DFT results

[PBEsol ΔSCF on r2SCAN+rVV10 geometries] α-cristobalite SiO2(101) slab with single (Q3) silanols at a coverage of 4.9 nm⁻², Sc atom (bonded to 11 C, and to O of the surface) of intact adsorbed Sc(MeCp)3, surface concentration Γ = 0.61 nm⁻² (remark: not checked against measurements; partly dissociated, with a bond stretched by over 18%; less sure for a transition metal in a compound): core-level Sc 2p3/2 binding-energy shift (relative to Sc bonded to 15 C in gaseous Sc(MeCp)3) = -0.57 eV